Calculated properties

r²SCAN with HSE06's opening predicts that amorphous SiO2/largely crystalline HfO2 with a mixed oxide layer of 75% Ge and 25% Mg (remark: a learned potential made the glass) has a calculated electronic band gap of the slab model of 4.665 eV.